r2SCAN predicts that a Bi_{Ta} center in tantalum hemicarbide in No. 164 (remark: not checked against measurements) has a solution energy of Bi relative to bulk Bi and bulk Ta of 5.55 eV.